Calculated properties

Within r²SCAN, Mn substituting for Cr in Fe2CrCSn in P4/mmm (16.7% Mn) is found to have a density of states within about 0.4 eV of the Fermi level of 0.683 states/eV per atom, a spin polarisation near the Fermi level of -25.41 %, a net spin moment of the cell of 29.02 μB and a largest spin moment on one atom of 2.300 μB.

Within GGA-PBEsol, the neutral V_{Cu} defect (next to 7 Cu, 1 Ni and 4 Pt) in Pt3NiCu4 in Amm2 (32-atom host supercell) is found to have a density of states within about 0.4 eV of the Fermi level of 1.029 states/eV per atom, a spin polarisation near the Fermi level of -10.78 %, a net spin moment of the cell of 1.361 μB and a largest spin moment on one atom of 0.295 μB.

Within v2-sregTM, the Ge_{Sb} defect in ZrSbSe in C2/m (1 in every 10 substituted) is found to have a density of states within about 0.4 eV of the Fermi level of 0.237 states/eV per atom.

The neutral Cu_{Rh} defect in YRh3Cu2 in P6/mmm (36-atom host supercell) was studied in r²SCAN+rVV10, where its density of states within about 0.4 eV of the Fermi level equals 0.826 states/eV per atom.

Within GGA-PBEsol, N substituting for C (next to 3 Mo and 1 Si) in MoSi2C3 in P63mc (1 in 24) is found to have a density of states within about 0.4 eV of the Fermi level of 0.331 states/eV per atom.

Within GGA-PBEsol, Bi substituting for Si (site 3 of 3) in Fe11Si5 in Pm-3m (10% Bi) is found to have a density of states within about 0.4 eV of the Fermi level of 0.807 states/eV per atom, a spin polarisation near the Fermi level of 32.24 %, a net spin moment of the cell of 25.84 μB and a largest spin moment on one atom of 2.643 μB.

The Cu_{Ag} defect (site 3 of 3) in Ag6Zn6Sn in C2/m (1 in every 12 substituted) was studied in DFT-LDA (remark: doubtful: the cells may differ in a second way, such as a distortion that only some of them made, so their differences needn't come from the stated change), where its density of states within about 0.4 eV of the Fermi level equals 0.276 states/eV per atom.

Within GGA-PBEsol, Ca2MnV2O8 in C2/m is found to have a density of states within about 0.4 eV of the Fermi level of 0.354 states/eV per atom, a spin polarisation near the Fermi level of 24.07 %, a shear modulus (Hill average) of 56.39 GPa, a Young's modulus (Hill average) of 148.9 GPa, a highest zone-centre vibration of the computed cell of 694.5 cm⁻¹ and a largest spin moment on one atom of 2.590 μB.

The neutral V_{Sc} defect (20-fold site) in Sc3Fe7Ga2 in C2/m (36-atom host supercell) was studied in GGA-PBEsol, where its density of states within about 0.4 eV of the Fermi level equals 0.937 states/eV per atom, its spin polarisation near the Fermi level equals -12.40 %, its net spin moment of the cell equals 30.09 μB and its largest spin moment on one atom equals 1.799 μB.

Within HSEsol, TiCu5Ag3 in Imm2 is found to have a density of states within about 0.4 eV of the Fermi level of 0.505 states/eV per atom.

SrScPt2In in I-4m2 was studied in TM, where its density of states within about 0.4 eV of the Fermi level equals 0.642 states/eV per atom.

The C_{N} defect (next to 6 Mo) in TiMo3N4 in P63/mmc (dopant: C, 4.17%) was studied in r²SCAN+D3(BJ), where its density of states within about 0.4 eV of the Fermi level equals 0.438 states/eV per atom.

Within rev-vdW-DF2, the neutral Cl_{i} defect in β-TcCl3 (32-atom host supercell) is found to have a density of states within about 0.4 eV of the Fermi level of 0.663 states/eV per atom.

Within vdW-DF2, the Ni_{Ag} defect in alpha′-Ag3In in Pm-3m (1 in every 24 substituted) (remark: doubtful) is found to have a density of states within about 0.4 eV of the Fermi level of 0.413 states/eV per atom.

Within HSE, a neutral Zr vacancy (next to 4 P) in Zr4GeP2 in P21/m (28-atom cell) is found to have a density of states within about 0.4 eV of the Fermi level of 0.371 states/eV per atom.

The neutral V_{Sn} defect in Mg2YSnN in P4/mmm (30-atom host supercell) was studied in HSE, where its density of states within about 0.4 eV of the Fermi level equals 0.152 states/eV per atom.